DFT results

## tetragonal AlNi₄PZn (#123)
SevenNet-0 (machine-learned potential) results
bulk modulus B0: 163 GPa

## tetragonal AgAl₆La (#123)
GGA-PBEsol results
bulk modulus B0: 79 GPa

## monoclinic Mg₂O₇V₂ (#12)
PET-OMAD-S (machine-learned potential) results
bulk modulus B0: 111 GPa

## ScAl2N3 (I-4m2)
PET-OMAD-S (machine-learned potential) results
bulk modulus B0: 175 GPa

## tetragonal AlCd₈ (#139)
GGA-PBEsol results
bulk modulus B0: 61 GPa

## tetragonal Ga₆NbTi (#123)
SevenNet-0 (machine-learned potential) results
bulk modulus B0: 111 GPa

## cubic CdGa₄MgO₈ (#216)
GGA-PBEsol results
bulk modulus B0: 173 GPa

## monoclinic CdPbSe₄Sn₂ (#10)
MACE-MPA-0 (machine-learned potential) results
bulk modulus B0: 48 GPa

## tetragonal GaO₄V (#82)
r²SCAN results
bulk modulus B0: 9 GPa

## tetragonal MoTa₂Zr (#123)
GGA-PBEsol results
bulk modulus B0: 171 GPa

## Au2In3Ag (R3m)
PET-OMAD-S (machine-learned potential) results
bulk modulus B0: 74 GPa

## trigonal BaNa₂S₂ (#164)
PET-MAD-S 1.6 (machine-learned potential) results
bulk modulus B0: 38 GPa